{"compound": "WPt8", "space_group": "I4/mmm", "system": "(001) surface, 7.8 Å film", "method": "r2SCAN+SOC", "remark": "doubtful: it includes the strain energy of another functional's geometry", "γ_surf [J/m²]": 2.31}